{"formula": "amorphous phase of InGaZnO₄ (270 K/ps quench)", "case": "O atom (bonded to 1 In, 1 Ga and 1 Zn at 1.79 to 2.07 Å), defect-free, quenched sample 1", "xc": "HSE06 on r2SCAN geometries", "remark": "such values missed their lab check; a learned potential made the glass", "¹⁷O QCC (C_Q) [MHz]": 5.15}
{"formula": "amorphous oxide of Ga and Zn in the atomic ratio 5:1", "case": "O atom (neighbours Ga at 1.85 Å (which has 3 O), Ga at 1.85 Å (4 O), Zn at 1.94 Å (3 O); 2.44 Å from the defect) at an O vacancy (charge +1; the missing O was bonded to 3 Ga and 1 Zn; nearest metals Ga at 1.6 Å, Zn at 2.2 Å, Ga at 2.5 Å, Ga at 2.5 Å and Ga at 3.2 Å)", "xc": "LAK on r2SCAN geometries", "remark": "a learned potential made the glass; this form is never the stable one in HSE06", "s-channel spin population in the atom's projector augmented-wave sphere [electrons]": 0.009, "on-site p spin magnetisation within the PAW radius [electrons]": 0.059}
{"formula": "diamond cubic silicon", "case": "Ni in an interstitial position, neutral, 1e20 defects/cm³", "xc": "r2SCAN + T-matrix and Boltzmann transport", "remark": "this method missed its lab check; rough, as an atom is too loosely held to be harmonic", "average phonon-defect scattering rate at 1 THz due to force-constant changes only [ns⁻¹]": 0.016, "average phonon-defect scattering rate at 1.5 THz due to force-constant changes only [ns⁻¹]": 0.090, "average phonon-defect scattering rate at 2 THz due to force-constant changes only [ns⁻¹]": 0.33, "average phonon-defect scattering rate at 3 THz due to force-constant changes only [ns⁻¹]": 3.8, "average phonon-defect scattering rate at 4 THz due to force-constant changes only [ns⁻¹]": 39, "average phonon-defect scattering rate at 6 THz due to force-constant changes only [ns⁻¹]": 70}
{"formula": "non-crystalline SiO₂ with 4.1 surface OH groups per square nanometer", "case": "bis(ethylcyclopentadienyl)ruthenium adsorbed on a full inhibitor layer of trimethoxy(propyl)silane (bound by Si(nPr)(OMe)3 + H* → SiC5H13O2* + CH4O; 2.8 per nm²), 1.45 nm² cell", "xc": "rev-vdW-DF2//r2SCAN+rVV10", "remark": "not checked against measurements; one patch of a glass that a learned potential made; the slab has a lower form", "non-dissociative adsorption energy (negative if bound) [eV]": -0.59}
{"formula": "oxidative attack of HO₂⁻ on the Ge–H bond of the germanium model cluster Ge(GeH₃)₂(OH)-H in water", "case": "3 further explicit waters, etchant at 1 mol/L, one-step oxidation", "xc": "LC-ωPBE-D3(BJ)/SMD//B3LYP-D4", "remark": "this method missed its lab check", "free energy of the pre-reaction complex with respect to the isolated reactants at 25 °C [kJ/mol]": 12.3, "free energy barrier from the separated reactants at 25 °C for forming Ge–O and H–O bonds and breaking Ge–H and O–O bonds with transfer of 2 H [kJ/mol]": 152.5, "G_rel of the product complex (25 °C, reference: infinitely separated reactants) [kJ/mol]": -362.6}
{"formula": "amorphous oxide of In and Zn in the atomic ratio 1:1", "case": "In atom (bonded to 5 O; 3.75 Å from the defect) at interstitial H (charge +1; as a hydroxyl; nearest metals Zn at 2.4 Å, Zn at 2.6 Å, In at 2.6 Å, In at 2.8 Å and In at 3.0 Å)", "xc": "r²SCAN", "remark": "not checked against measurements; a learned potential made the glass; without the cell's charged background, about 0.2 eV higher per unit of positive charge; with the core hole its sign may differ", "In 1s binding energy shift in the initial-state approximation, relative to the In mean in the pristine film [eV]": 0.44, "initial-state In 1s core-level binding energy shift relative to the same atom in the defect-free structure [eV]": 0.14}
{"formula": "HfO₂ on SiO₂ on Si(110)", "case": "Si dangling bond (backed by three Si, a centre of the Pb family) near the interface, 0.8 Å into the Si from interface 1, the upper (110) face of Si against SiO2", "xc": "TASK", "remark": "one site in one model; the same calculation in HSE06 failed its lab check", "effective correlation energy U_eff at charge state 0 [eV]": 0.80}
{"formula": "the reaction Ir(CH2CHCH2)3* → Ir(CH2CHCH2)2* + CH2CHCH2* on Al/Ir-terminated IrAl(110)", "xc": "r2SCAN+rVV10//rev-vdW-DF2", "remark": "the same calculation in rev-vdW-DF2 missed its lab check; only an estimate, as no saddle converged", "activation energy from the adsorbed reactant [eV]": 0.76, "saddle-point energy with respect to the gaseous reactant [eV]": -0.22}
{"formula": "gas-phase reaction TiCl4 + SiH4 → TiHCl3 + SiH3Cl", "xc": "transition-state theory on PBE0-D3(BJ)", "remark": "not checked against measurements", "log10(k′/s⁻¹), with k′ the pseudo-first-order rate constant at 100 Pa co-reactant and 200 °C": -8.9, "log10(k′/s⁻¹), with k′ the pseudo-first-order rate constant at 100 Pa co-reactant and 300 °C": -6.6, "log10(k′/s⁻¹), with k′ the pseudo-first-order rate constant at 100 Pa co-reactant and 400 °C": -5.1}
{"formula": "*CH₃CCHC → *CH₂CCHC + *H over Ru(10-11)", "xc": "RPBE//rev-vdW-DF2", "activation energy from the adsorbed reactant [eV]": 0.51}
{"formula": "GeH₂(OH)–TeGeH₃ + H₃O⁺(aq) (Ge–Te acid hydrolysis, GeTe cluster model)", "case": "3 further explicit waters, etchant at 1 mol/L, direct path with no adduct", "xc": "r2SCAN-D4/SMD//B3LYP-D4", "remark": "this method missed its lab check; the change with temperature is unreliable; probably too high, as the hydronium must stay beside the bond", "common logarithm of the transition-state theory (TST) rate per bond per second in 1 molar etchant at 80 °C": -3.1, "common logarithm of the transition-state theory (TST) rate per bond per second in 1 molar etchant at 160 °C": -1.8}
{"formula": "the gas-phase reaction Si(CH3)3(NHSi(CH3)3) + Si(NH2)4 → Si(CH3)3(NHSi(NH2)3) + Si(CH3)3(NH2)", "case": "second reactant: a molecular model of an amino group; surface modeled: silicon nitride", "xc": "ωB97X-D3(BJ)", "length of the newly formed Si–N bond in the first product [Å]": 1.74, "MBO(Si–N) for the new bond in the first product": 1.07, "q_Hirshfeld(Si) at the reaction site in the first product [e]": 0.42, "interatomic distance R(H-N) of the newly created bond in the second product [Å]": 1.01, "Mayer bond order of the new H-N bond in the second product": 0.95}